Simulation summary

Crystal; Space group; Functional; Result
tetragonal AgPdCaGe2; I-4m2, tetragonal; r²SCAN; "Pd NQCC (absolute value) 25.3 MHz; position of the highest-frequency peak in the palladium NQR spectrum 7.58 MHz; EFG Vzz (Ag) 2.22 ×10²¹ V/m²; electric field gradient asymmetry η at the silver nucleus 0.00; EFG Vzz (Ge) 3.62 ×10²¹ V/m²; electric field gradient asymmetry η at the germanium nucleus 0.10"
CaCu2AlSi; Imm2; r²SCAN; "Al NQCC (absolute value) 2.75 MHz; position of the highest-frequency peak in the aluminum NQR spectrum 0.797 MHz; EFG Vzz (Si) 0.82 ×10²¹ V/m²; electric field gradient asymmetry η at the silicon nucleus 0.52"
tetragonal GeNbTe; P4/nmm, tetragonal; r²SCAN+rVV10; "Nb NQCC (absolute value) 19.5 MHz; position of the highest-frequency peak in the niobium NQR spectrum 3.25 MHz; EFG Vzz (Te) -5.71 ×10²¹ V/m²; electric field gradient asymmetry η at the tellurium nucleus 0.00"
trigonal PuRhPbO6; P-31c, trigonal; r²SCAN+U; "O NQCC (absolute value) 4.44 MHz; position of the highest-frequency peak in the oxygen NQR spectrum 1.25 MHz"
CrNbMoO6; C2/c; r²SCAN+U; "Nb NQCC (absolute value) 31.0 MHz; position of the highest-frequency peak in the niobium NQR spectrum 5.13 MHz; EFG Vzz (Mo) -9.65 ×10²¹ V/m²; electric field gradient asymmetry η at the molybdenum nucleus 0.90; Mo NQCC (absolute value) 5.13 MHz; position of the highest-frequency peak in the molybdenum NQR spectrum 1.38 MHz"
hexagonal Co3HfSi2; P6/mmm, hexagonal; r²SCAN; "Co NQCC (absolute value) 5.20 MHz; position of the highest-frequency peak in the cobalt NQR spectrum 1.10 MHz; EFG Vzz (Si) -5.03 ×10²¹ V/m²; electric field gradient asymmetry η at the silicon nucleus 0.00"
orthorhombic Ga2Pt3As; Cmcm, orthorhombic; r²SCAN; "As NQCC (absolute value) 26.8 MHz; position of the highest-frequency peak in the arsenic NQR spectrum 14.4 MHz"
orthorhombic CuUBaAs3; Cmcm, orthorhombic; r²SCAN+rVV10; "Cu NQCC (absolute value) 4.11 MHz; position of the highest-frequency peak in the copper NQR spectrum 2.34 MHz"
monoclinic TiCu2Na2Te4; C2/m, monoclinic; r²SCAN+rVV10; "Cu NQCC (absolute value) 4.35 MHz; position of the highest-frequency peak in the copper NQR spectrum 2.20 MHz; EFG Vzz (Ti) -1.60 ×10²¹ V/m²; electric field gradient asymmetry η at the titanium nucleus 0.64; Ti NQCC (absolute value) 9.56 MHz; position of the highest-frequency peak in the titanium NQR spectrum 1.96 MHz"
tetragonal Ca2Ba2Sb2S; I4/mmm, tetragonal; r²SCAN+rVV10; "Ca NQCC (absolute value) 5.04 MHz; position of the highest-frequency peak in the calcium NQR spectrum 1.08 MHz; EFG Vzz (Sb) -4.21 ×10²¹ V/m²; electric field gradient asymmetry η at the antimony nucleus 0.00; Sb NQCC (absolute value) 55.3 MHz; position of the highest-frequency peak in the antimony NQR spectrum 16.6 MHz"
trigonal Pt2SrBaAs2; P-3m1, trigonal; r²SCAN+rVV10; "Sr NQCC (absolute value) 18.6 MHz; position of the highest-frequency peak in the strontium NQR spectrum 3.11 MHz; EFG Vzz (As) -10.8 ×10²¹ V/m²; electric field gradient asymmetry η at the arsenic nucleus 0.00; As NQCC (absolute value) 81.5 MHz; position of the highest-frequency peak in the arsenic NQR spectrum 40.8 MHz"
Cs3KCdCl6; R-3c; r²SCAN+rVV10; "Cl NQCC (absolute value) 12.5 MHz; position of the highest-frequency peak in the chlorine NQR spectrum 6.27 MHz"
tetragonal ZnRu2Ta; P4/mmm, tetragonal; r²SCAN; "Ru NQCC (absolute value) 73.3 MHz; position of the highest-frequency peak in the ruthenium NQR spectrum 21.4 MHz; EFG Vzz (Zn) -0.02 ×10²¹ V/m²"
tetragonal K2TeI2Cl4; I4/m, tetragonal; r²SCAN+rVV10; "Cl NQCC (absolute value) 32.8 MHz; position of the highest-frequency peak in the chlorine NQR spectrum 16.4 MHz"
tetragonal Ni14MoMg; P4/mmm, tetragonal; r²SCAN; "Mo NQCC (absolute value) 0.228 MHz; position of the highest-frequency peak in the molybdenum NQR spectrum 0.068 MHz"
trigonal ScHgKCl6; P-31c, trigonal; r²SCAN+rVV10; "Sc NQCC (absolute value) 1.70 MHz; position of the highest-frequency peak in the scandium NQR spectrum 0.365 MHz; EFG Vzz (Cl) -6.98 ×10²¹ V/m²; electric field gradient asymmetry η at the chlorine nucleus 0.67; Cl NQCC (absolute value) 13.8 MHz; position of the highest-frequency peak in the chlorine NQR spectrum 7.39 MHz"